Simulation summary

C₃GaNb₂Ti (R3m, no. 160)
functional: MACE-MPA-0 (machine-learned potential)
minimum optical phonon frequency ω_min at the Γ point (imaginary modes negative): 32.89 cm-1

4H-ZnS (P63mc), +2% uniaxial strain along [11-20], other dimensions held
functional: r2SCAN
minimum optical phonon frequency ω_min at the Γ point (imaginary modes negative): 57.10 cm-1
ε_∞ (isotropic average): 5.409
directionally averaged long-wavelength refractive index: 2.326
observed: unstrained ZnS (phase not stated): electronic permittivity 5.13 (square of refractive index); unstrained ZnS (zincblende, F-43m): refractive index 2.25 (at 10600 nm)

AsClS (P3m1, no. 156), on the lattice of SbSCl
functional: r2SCAN+D3(BJ)
minimum optical phonon frequency ω_min at the Γ point (imaginary modes negative): -79.49 cm-1

InLaYZn (F-43m, no. 216)
functional: HSE06
minimum optical phonon frequency ω_min at the Γ point (imaginary modes negative): 98.61 cm-1

CdMg₃S₄ (P-43m, no. 215), -0.75% uniaxial strain along [001]
functional: PBEsol
minimum optical phonon frequency ω_min at the Γ point (imaginary modes negative): 78.36 cm-1
orientation-averaged phonon thermal conductivity at 300 K: 10.25 W/m-K
phonon thermal conductivity κ_ph in the plane normal to c at 300 K: 10.27 W/m-K
lattice thermal conductivity κ_L along c at 300 K: 10.21 W/m-K
mean κ_lat of the monoisotopic crystal at T = 300 K: 10.54 W/m-K

Ba₂BrClH₂O₂ (P3m1, no. 156), on the lattice of Sr2H2O2ClBr
functional: HSE06
minimum optical phonon frequency ω_min at the Γ point (imaginary modes negative): 36.75 cm-1

Hg₂Mg₄SeTe₅ (P3m1, no. 156), -1.6% uniaxial strain along [11-20]
functional: PBEsol
minimum optical phonon frequency ω_min at the Γ point (imaginary modes negative): 14.80 cm-1

Al₂Ga₃N₃P₂ (R3m, no. 160)
functional: r2SCAN
minimum optical phonon frequency ω_min at the Γ point (imaginary modes negative): 67.11 cm-1

rutile SnO2 (P42/mnm), +3% biaxial strain in the (100) plane, other dimensions held
functional: r2SCAN
minimum optical phonon frequency ω_min at the Γ point (imaginary modes negative): 145.9 cm-1

NbPt₄Ta₃ (I4/mmm, no. 139)
functional: HSE06
minimum optical phonon frequency ω_min at the Γ point (imaginary modes negative): 76.52 cm-1

CdHg₂Te₄Zn (P-4m2, no. 115), -1% biaxial strain in the (110) plane
functional: Stillinger-Weber (force field)
minimum optical phonon frequency ω_min at the Γ point (imaginary modes negative): 36.17 cm-1

InO₃Y (Pnma, no. 62), +1.5% shear strain between [001] and [010]
functional: PBEsol
minimum optical phonon frequency ω_min at the Γ point (imaginary modes negative): 31.37 cm-1
ε_∞ (isotropic average): 4.664
directionally averaged long-wavelength refractive index: 2.160

Ba₂CuGe₆Ni (Amm2, no. 38), on the lattice of Ba2CuAgGe6
functional: PBEsol
minimum optical phonon frequency ω_min at the Γ point (imaginary modes negative): 74.15 cm-1

IK₂O₆Y (Fm-3m, no. 225), +3% biaxial strain in the (001) plane
functional: PBEsol
minimum optical phonon frequency ω_min at the Γ point (imaginary modes negative): 98.96 cm-1

trigonal Se
functional: rVV10
minimum optical phonon frequency ω_min at the Γ point (imaginary modes negative): 113.5 cm-1
orientation-averaged phonon thermal conductivity at 300 K: 2.664 W/m-K
lattice thermal conductivity κ_L along c at 300 K: 4.952 W/m-K
mean κ_lat of the monoisotopic crystal at T = 300 K: 2.720 W/m-K
observed: thermal conductivity 2 W/(m K) (298 K), thermal conductivity 4.52 W/(m K) (A8, along c)

AgHg₂InSe₄ (I-42m, no. 121), -2% biaxial strain in the (001) plane
functional: PBEsol
minimum optical phonon frequency ω_min at the Γ point (imaginary modes negative): 22.14 cm-1